| Compound | Space group | System | expt. | Method | Remark | Result |
|---|---|---|---|---|---|---|
| Nb₅CrMn₄ | P4/mmm | - | - | MS0 | - | theoretical Eg 0.00 eV |
| InGa₆As₅Bi₂ | Imm2 | - | - | MS1 | - | DOS within ~0.4 eV of EF 0.080 states/eV per atom |
| Sn₃Ge₂Si₃ | P3m1 | - | - | MACE-MPA-0 (machine-learned potential) | - | compression modulus 58 GPa |
| Ca2BiInS5 | Cmc21 | at 2 GPa | - | N12 | - | CBM effective mass 0.31 mₑ |
| Pd2BiTe | P-6m2 | +2.4% uniaxial strain along [1-100] | - | MACE-MPA-0 (machine-learned potential) | - | V/N 22.8 Å³ per atom |
| C5H16N2O10P2 | P-1 | - | - | HSE06+D3(BJ) | - | theoretical Eg 5.73 eV |
| Sn₂H₂Cl₄ | P2₁/c | - | - | HSE06+BSE | - | Eb (lowest direct exciton) 0.949 eV; lowest bright exciton energy 3.495 eV; refractive index at 589 nm including excitonic effects 2.080 |
| Pb₃SSe₂ | C2/m | C2/m order | - | DFT-PBEsol | - | energy difference ΔE with respect to the C2/c ordered configuration -1.302 meV/atom |
| VSe | P63/mmc | +2.4% biaxial strain in the (10-10) plane | - | WC | not the ground state | net magnetic moment μ 1.35 μB/atom |
| Ge₃TeSSe₄ | P3m1 | - | - | DFT-r2SCAN | - | DOS within ~0.2 eV of EF 0.264 states/eV per atom |
| Y4AuCd | P4/mmm | - | - | WC | - | DOS within ~0.2 eV of EF 1.698 states/eV per atom |
| rock-salt GaN | Fm-3m | +1.5% biaxial strain in the (110) plane, other dimensions held | unstrained GaN (P63mc): band gap 3.4 eV (bulk) | DD-RSH-CAM | - | theoretical min. direct gap 3.769 eV |
| H4Pb2CuO4Cl2 | P4mm | - | - | SevenNet-l3i5 (machine-learned potential) | - | heat of formation -1.02 eV per atom |
| CaLaSeS | P4mm | - | - | DFT-r2SCAN | - | min. optical phonon freq. at Γ (imag. as negative) 51.67 cm^-1 |
| MnFeGe2 | P4/mmm | -0.75% biaxial strain in the (100) plane | - | DFT-PBEsol | - | V/N 11.8 Å³ per atom |
| CoNi₂Si₄ | R3̄m | on the lattice of PtNi2Si4 | - | DFT-PBEsol | - | elastic stiffness c33 269.5 GPa; elastic stiffness c44 86.42 GPa; Voigt-Reuss-Hill Poisson ratio ν_VRH 0.293; longitudinal sound speed in the polycrystalline material 6.441 km s⁻¹; S-wave velocity of the polycrystalline material 3.487 km s⁻¹; elastic Debye temperature θD 486.6 K |